The (1 1 0) surface of strontium gold arsenide (SrAuAs) (I41md) (12.4 Å thick film) was studied in PBEsol+D3(BJ), where its CBM depth below vacuum equals 3.5 eV.
Within DFT (r2SCAN), the (1 0 0) surface of B2NP (Pmn21) (7.2 Å thick film) is found to have a CBM depth below vacuum of 3.9 eV.
The (0 1 0) surface of scandium indium gallium nitride (Sc3InGaN5) (Imm2) (4.5 Å thick film) was studied in MS0, where its CBM depth below vacuum equals 2.5 eV.
The (10-11) surface of magnesium beryllium nitride (MgBe2N2) (P-3m1) (13.6 Å thick film) was studied in DFT (PBEsol), where its CBM depth below vacuum equals 1.2 eV.